Crystal & Symmetry & Functional & Calculated density [g/cm3] & Decomposition energy ΔE$_d$ (compound minus competing phases) [meV per atom] & Cohesive energy [eV/atom] \\
\hline
tetragonal ordered SrSe$_{0.5}$S$_{0.5}$ & I4$_1$/amd, tetragonal & r²SCAN+rVV10 & 4.12 & 9 & 4.85 \\